Calculated properties

At the r²SCAN level, SrCaPd4 [F-43m] shows a ρ(300 K) of 21.9 μΩ cm.

At the r2SCAN+rVV10 level, Ba1 Br1 I1 [R3m] shows an average volume per atom of 44.6 A^3/atom.

According to r2SCAN with independent particles and HSE06's gap, at long wavelengths, Ca1 Ge1 Mg1 [P4/nmm] (gap: HSE06, wavelength: 1064, thickness: 500) has a n(0) (IPA) of 3.91 and a long-wavelength birefringence in the independent-particle approximation of 0.104.

According to HSE06 with spin-orbit coupling, Ag1 Bi2 Cl1 S3 [P2_1/m] has a computed band gap of 1.17 eV.

At the HSE level, Na1 O6 Rb7 Zn2 [P-1] shows a computed direct band gap of 3.21 eV.

At the a calculation of effective masses (r2SCAN on HSE06's structure, without spin-orbit coupling) level, Al3 Sb3 Se2 Zn2 [Imm2] shows an effective hole mass mh* along the direction of smallest mass of 0.12 m_0, a hole effective mass in the heaviest direction of 14.35 m_0, an energy separation between the highest and second-highest valence bands at the VBM k-point of 0.69 eV, a smallest splitting between the lowest and next conduction bands near the conduction band minimum of 0.65 eV, a smallest energy separation to the next band among states near the valence band maximum of 0.39 eV and a mean m* of the heavier charge carrier (r²SCAN) of 0.30 m_0.

At the r²SCAN level, GaTeCl [Pnnm] shows a hole effective mass in the heaviest direction of 2.32 m_0, an energy separation between the highest and second-highest valence bands at the VBM k-point of 0.18 eV, a smallest splitting between the lowest and next conduction bands near the conduction band minimum of 0.00 eV, a smallest energy separation to the next band among states near the valence band maximum of 0.00 eV and a r²SCAN mean in-plane hole mass of 0.36 m_0.

At the GGA-PBEsol level, Th3C2N [P-3m1] shows a magnetic moment of 0.00 μB per atom.